According to optB86b-vdW on r2SCAN geometries, Co migration by the interstitial mechanism in Ta (Im-3m) (remark: not checked against measurements; activation energies built on it missed their lab check) has a migration barrier in all three dimensions of 0.04 eV.

At the PBEsol on r2SCAN geometries level, W migration by the vacancy mechanism in Al3Sc (Pm-3m) (on Al's site, paired with a vacancy of Al) (remark: not checked against measurements; activation energies built on it missed their lab check) shows a migration barrier in all three dimensions of 2.18 eV and a maximum saddle-point energy of the dopant-moving jumps, with the lowest dopant–vacancy pair as zero of 2.18 eV.

At the DFT-r2SCAN level, vacancy-mediated Cu diffusion in HfC (hafnium carbide) (Fm-3m, no. 225) (on Hf's site, paired with a vacancy of Hf) (remark: not checked against measurements; a lower path may be missing; activation energies built on it missed their lab check) shows a migration barrier in all three dimensions of 4.78 eV and a maximum saddle-point energy of the dopant-moving jumps, with the lowest dopant–vacancy pair as zero of 3.92 eV.

According to DFT-r2SCAN, v_Al in RhAl (rhodium aluminide) (Pm-3m, no. 221) (remark: this method missed its lab check on diffusion in compounds) has a migration barrier Em of 2.20 eV and a sum of defect formation energy and migration barrier, stoichiometric crystal at 300 °C of 3.05 eV.

At the DFT-r2SCAN level, H migration by the interstitial mechanism in monoclinic ZrO2 (P21/c) (path: the lowest for long-range travel within one plane, charge -1) (remark: not checked against measurements) shows a migration barrier Em of 1.49 eV, a pressure derivative of the migration barrier, dE_m/dP of -0.2 Å³, a dE_m/dε for in-plane biaxial strain, (001) plane (ε > 0 in tension) of 2 meV/% and a dE_m/dε (uniaxial stress ∥ [100], tensile ε > 0) of 34 meV/%.

At the DFT-PBEsol level, the Si adatom on Si-terminated C49 ZrSi2(021) (ideal cut) (remark: the same calculation in r2SCAN missed its lab check on pure metals' adatoms; a lower path may exist; another, rearranged cut of this plane is lower; this ideal face wouldn't be stable in equilibrium) shows a diffusion barrier Em perpendicular to [100] of 1.44 eV.

According to RPBE, Nb_Si–V_Si defect complex in NbSi2 (niobium disilicide) (P6_222, no. 180) (remark: the same calculation in r2SCAN missed its lab check on diffusion in compounds) has an Em along c of 1.62 eV and an activation enthalpy for diffusion parallel to c, ΔHf + ΔHm, at stoichiometry and 300 °C of 5.64 eV.

At the DFT-PBEsol level, O migration by the interstitial mechanism in β-Si3N4 (P63/m) (path: the lowest for long-range travel along one line, charge 0) (remark: not checked against measurements) shows a migration barrier Em of 0.82 eV, a pressure derivative of the migration barrier, dE_m/dP of 2.0 Å³, a dE_m/dε for in-plane biaxial strain, (001) plane (ε > 0 in tension) of -29 meV/%, a lowest (signed) strain coefficient of the migration energy among orientations, under uniaxial tension along [100] of -37 meV/% and a highest change in migration barrier per unit tensile strain over all orientations, uniaxial stress along [100] of 36 meV/%.

According to PBEsol on r2SCAN geometries, Al migration by the interstitial mechanism in IrO2 (P42/mnm) (remark: not checked against measurements) has an Em along [001] of 0.40 eV, a migration barrier in all three dimensions of 1.86 eV and a dissolution energy of Al at the rate-limiting saddle point (reference: bulk aluminum) of -0.15 eV.

At the DFT-r2SCAN level, migration of the Zn interstitial in cuprite cuprous oxide (path: the lowest for long-range travel, charge 0) (remark: not checked against measurements) shows a migration barrier Em of 0.72 eV.

At the HSE06 on r2SCAN geometries level, Co migration by the interstitial mechanism in Ta2C (P-3m1) (remark: not checked against measurements; a hybrid on so coarse a k-mesh is unreliable in a metal) shows a migration barrier within the (001) plane of 2.91 eV.

At the optB86b-vdW on r2SCAN geometries level, vacancy-mediated Pd diffusion in TiAl3 (titanium trialuminide) (I4/mmm, no. 139) (on Al's site, paired with a vacancy of Al) (remark: not checked against measurements; activation energies built on it missed their lab check) shows a migration barrier within the (001) plane of 1.32 eV, an Em (3D), upper bound of 1.48 eV and a maximum saddle-point energy of the dopant-moving jumps, with the lowest dopant–vacancy pair as zero of 1.32 eV.

At the RPBE on r2SCAN geometries level, migration of the Al interstitial in MoP (molybdenum phosphide) (P-6m2, no. 187) (remark: not checked against measurements) shows a migration barrier within the (001) plane of 1.18 eV, a migration barrier in all three dimensions of 1.18 eV and a dissolution energy of Al at the rate-limiting saddle point (reference: bulk aluminum) of 5.73 eV.

At the DFT-r2SCAN level, Ca_i in CaSi2 (calcium disilicide) (R-3m, no. 166) (remark: this method missed its lab check on diffusion in compounds) shows a migration barrier in the basal plane of 0.92 eV and an activation enthalpy of diffusion perpendicular to c, ΔHf + ΔHm, at stoichiometry and 300 °C of 4.88 eV.

At the RPBE level, v_Hf in HfAl (Cmcm, no. 63) (remark: the same calculation in r2SCAN missed its lab check on diffusion in compounds) shows an Em (∥ a) of 1.64 eV, an Ea for diffusion ∥ a, including the formation energy, stoichiometric material at 300 °C of 4.33 eV, an Em along c of 1.64 eV and an activation enthalpy for diffusion parallel to c, ΔHf + ΔHm, at stoichiometry and 300 °C of 4.33 eV.

According to PBEsol on r2SCAN geometries, vacancy-mediated W diffusion in VN (vanadium nitride) (P-6m2, no. 187) (on V's site, paired with a vacancy of V) (remark: not checked against measurements; activation energies built on it missed their lab check) has an Em along [001] of 3.65 eV, an Em (3D), upper bound of 4.16 eV and a maximum saddle-point energy of the dopant-moving jumps, with the lowest dopant–vacancy pair as zero of 3.65 eV.